Computed values

With PBEsol, we obtain for the (101) surface of PtAuSn4 (P4/mmm) (7.6 Å film) a surface formation energy of 0.51 J m⁻².
With HSE06, we obtain for the Fe4Co(10-10) surface (P-3m1, trigonal) (6.3 Å thick film) a magnetization M of 2.68 μB per atom.
Calculations on an Ir_Ge^0 center (4-fold site) in La2Ir4RhGe3 (P-4m2, tetragonal) (30-atom simulation cell) with HSE06 yield an average DOS within approximately ±0.4 eV of the Fermi level of 0.441 states/eV per atom.
Calculations on the AuCu2Zn(110) surface (Pmm2, orthorhombic) (8.7 Å thick film) with HSE12s yield a work function φ of 4.73 eV.
Calculations on HfCu2 (P6/mmm, hexagonal) with HSE03 yield a calculated electronic band gap of 0.00 eV.
With r2SCAN, we obtain for Al substituting for Sn in Pd2Sn (Pnma) (1 in 8) a ΔE_sub of -0.86 eV.
With PBEsol, we obtain for a B_i^0 center in LaMnSiN (P4/nmm, tetragonal) (32-atom simulation cell) an average DOS within approximately ±0.4 eV of the Fermi level of 0.457 states/eV per atom, a spin polarization P close to the Fermi level of 23.39 %, a M_tot per cell of 9.041 μB and a maximum spin magnetic moment on a single atom of 1.522 μB.
Calculations on the (100) surface of NbCu2 (I4/mmm) (5.4 Å film) with PBEsol yield an average DOS within approximately ±0.2 eV of the Fermi level of 1.367 states/eV per atom.
Calculations on a P_N center in Mo3N2 (R-3m, rhombohedral) (1/14 substitution) with r2SCAN yield an average DOS within approximately ±0.4 eV of the Fermi level of 0.514 states/eV per atom.
With MACE-MPA-0 (machine-learned potential), we obtain for the (100) surface of WPd3 (I4/mmm) (3.8 Å film) a surface formation energy of 1.77 J m⁻².
With r2SCAN, we obtain for Na substituting for Li in RbLiMoO4 (Cc) (1 in 4) a calculated maximum gap around the Fermi energy of 5.047 eV and a calculated occupied-unoccupied gap of 5.047 eV.
Calculations on Ga6Al9As2P10Sb3 (C2, monoclinic) (near configuration) with r²SCAN50 yield a calculated maximum gap around the Fermi energy of 3.439 eV and a calculated occupied-unoccupied gap of 3.439 eV.